First-principles data

aqueous [Ba(C2H3O2)(H2O)7]⁺ ion, dodecahedral, singlet, ligand bound by 1 carboxyl O; ligand, in any protonation state: acetate by B3LYP-D4/C-PCM with 12 explicit outer waters => mean barium–carboxyl oxygen bond length 2.805 Å, average Ba–O distance to the coordinated water molecules 2.868 Å, number of solute–H···OH₂ hydrogen bonds to the outer waters 12, number of hydrogen bonds accepted from outer-sphere water molecules 8